Compound  Space group  Theory  Unit-cell edge length a [angstrom]  Unit-cell edge length c [angstrom]  Crystallographic density D<sub>x</sub> [g/cm³]  Average distance from each atom to its closest neighbor [angstrom]  Average distance between S and its 4 nearest neighbours [angstrom]
ordered CdS<sub>0.5</sub>Te<sub>0.5</sub>  P3m1  GGA-PBEsol  4.346  7.143  5.465  2.596  2.578